{"compound": "HfZr4C4", "space_group": "I4/m", "method": "DFT (r2SCAN)", "net magnetic moment μ [μ_B/atom]": 0.00}